Simulation summary

According to MS2, a (110)-oriented chalcopyrite cadmium germanium diarsenide surface (6.3 Å film) (remark: doubtful: it includes the strain energy of another functional's geometry) has a γ_surf of 0.58 J/m^2.
According to DFT-PBEsol, a (100)-oriented ordered Ca0.5Sr0.5O2 surface (I422) (4.9 Å film) has an electron affinity of 1.70 eV.
At the DFT-r2SCAN level, a (0001)-oriented Mo2W surface (P-3m1) (13.6 Å film) shows a density of electronic states g(E) within roughly 0.2 eV on either side of the Fermi level of 0.786 states/eV per atom.
According to DFT (LDA), N substituting for O (site 3 of 6) in Pb3ZrTi2O9 (Cm) (1 in 18) has a lattice parameter along the a axis of 9.982 Å, a lattice parameter b of 5.515 Å, a cell length c of 6.936 Å, an average nearest-neighbor distance at the 2-coordinate dopant site of 2.119 Å and a relative change in volume per atom of 0.197 %.
At the r2SCAN+rVV10 level, Mg3SeO6 (R-3) shows a ΔE_f of -2.18 eV/atom.
According to DFT-r2SCAN, CsRbPdBrCl5 (Imm2) has a volume per atom of 29.6 Å3/atom.
At the PET-OMat-S (machine-learned potential) level, Al2Ga2P3Cl3 (C2) shows a minimum optical phonon frequency ω_min at the Γ point (imaginary modes negative) of 84.28 cm⁻¹.
At the DFT-r2SCAN level, ordered AlP0.4As0.6 (I-4m2) (remark: doubtful) shows an electron effective mass m* of 0.37 mₑ.